With PBE, we obtain for Ba4Ni9In13 in P-6m2 a net spin moment of 0.00 μ_B/atom. Calculations on Mn2HgSn in Pmmm with r2SCAN (remark: not the ground state) yield a net spin moment of 1.96 μ_B/atom. With r2SCAN, we obtain for Sr3AgVO6 in No. 167 a net spin moment of 0.00 μ_B/atom. Calculations on VSe2 in No. 164 with r2SCAN+rVV10 (remark: doubtful) yield a net spin moment of 0.36 μ_B/atom. Calculations on Li3SbNi2O6 in C2/c (+1.5% biaxial strain in the (100) plane, other dimensions held) with PBE yield a net spin moment of 0.33 μ_B/atom. With TPSS, we obtain for NbFe6Ge6 in No. 191 a net spin moment of 0.97 μ_B/atom. Calculations on tau-AlMn in P4/mmm with PBE yield a net spin moment of 1.17 μ_B/atom. With LDA, we obtain for VTaO4 in Cmmm a net spin moment of 0.31 μ_B/atom. Calculations on NiFe2Co in No. 139 with PBEsol yield a net spin moment of 1.77 μ_B/atom. With r2SCAN, we obtain for cubic LaCoO3 (at 6 GPa) a net spin moment of 0.27 μ_B/atom. In the lab, LaCoO3 (phase not stated) shows a saturation moment per atom of 0.12 μB (10 K, tensile-strained epitaxial film on LSAT(110), magnetization curve). With r2SCAN, we obtain for KCr4F13 in No. 82 a net spin moment of 0.00 μ_B/atom. With r2SCAN, we obtain for Co3CdN in No. 221 (spins ferromagnetic) a net spin moment of 0.73 μ_B/atom. With PBEsol, we obtain for MoFe2Al in Fm-3m (remark: not the ground state) a net spin moment of 0.20 μ_B/atom. With LDA, we obtain for Pd2NiCd in No. 25 (spins alternating (010) planes) a net spin moment of 0.00 μ_B/atom. With LDA, we obtain for FeCoB2 in P21/m a net spin moment of 0.25 μ_B/atom. With HSE06, we obtain for SrFe2TiO6 in P4/mmm a net spin moment of 1.00 μ_B/atom. With vdW-DF, we obtain for Li2FeO2 in No. 164 (on the lattice of Li2MnO2) a net spin moment of 0.80 μ_B/atom. With PBE, we obtain for CrFeCN in No. 156 (-1.6% biaxial strain in the (0001) plane) a net spin moment of 0.49 μ_B/atom. Calculations on Co6PtNi in P4/mmm with vdW-DF-cx yield a net spin moment of 1.37 μ_B/atom. Calculations on rhodochrosite (MnCO3) in No. 167 with HSEsol yield a net spin moment of 0.00 μ_B/atom. Calculations on Cr3MnSi4 in No. 146 (+1.6% biaxial strain in the (0001) plane) with PBEsol (remark: doubtful) yield a net spin moment of 0.29 μ_B/atom. With PBEsol, we obtain for NiV2O6 in No. 2 (-1% uniaxial strain along [001]) a net spin moment of 0.22 μ_B/atom. With PBEsol, we obtain for VNF in No. 65 (on the lattice of NbNF) a net spin moment of 0.33 μ_B/atom. With PBE, we obtain for MnGeO4 in No. 65 (+2% biaxial strain in the (001) plane) a net spin moment of 0.00 μ_B/atom.